compound & symmetry & system & functional & result \\
\hline
Ra5Nb4O15 & P-3m1, No. 164 & - & r²SCAN & calculated smallest direct gap 3.20 eV \\
BaGa2As2 & P21/c, No. 14 & - & r²SCAN with independent particles and HSE06's gap & polarization anisotropy of the absorption onset 0.12 eV; high-frequency dielectric constant ε∞ in the independent-particle approximation 11.49; theoretical maximum solar cell efficiency for a film 500 nm thick 21.8 %; absorption coefficient at 589 nm 6.64 per μm \\
Ba5SbI4 & I4/m & - & r²SCAN & rms Fermi velocity 6.09 10⁵ m/s; plasma frequency ωp along a 3.26 eV; ωp,b 3.26 eV; ωp,c 3.83 eV \\
CsAu2Sn2 & C2/m, No. 12 & - & r²SCAN & mean atomic volume 32.8 Å3/atom \\
Li2ZrCl6 & P-31m, No. 162 & - & r²SCAN & bulk modulus 31 GPa \\
D023-ZrGa3 & I4/mmm, No. 139 & (114) face & r²SCAN+rVV10 & E_vac − EF 4.24 eV \\
Ba3OTe & Pm-3m, No. 221 & - & r²SCAN+rVV10 & calculated E_gap 0.00 eV \\
Co2Ga3 & P-3m1, No. 164 & (0001) face, non-spin-polarized & LDA & E_vac − EF 4.82 eV \\
TiGe2O6 & C2/c, No. 15 & - & r²SCAN & bulk modulus 95 GPa \\
Li5AlO4 & Pbca & - & HSE06 & calculated smallest direct gap 6.63 eV \\
antiperovskite Ti3TlN & - & (100) face & r²SCAN & surface energy σ 1.68 J/m^2 \\
Ca3Rh4Ge4 & Immm & - & Meep, on r²SCAN & wire-grid extinction ratio (ER) at λ = 365 nm 18.0 dB; transmittance of the wire-grid polariser at a wavelength of 365 nm 62 % \\
SrCa3Mg4Si8O24 & P2, No. 3 & - & HSE06 & calculated E_gap 7.03 eV \\
SrCaSi & Pnma, No. 62 & - & r²SCAN & ΔHf -0.55 eV/atom \\
Y3InO6 & Ia-3, No. 206 & - & r²SCAN0 & mean atomic volume 14.3 Å3/atom \\
SrIrIn2 & Cmcm & (170) surface & r²SCAN+rVV10 & surface energy σ 1.03 J/m^2 \\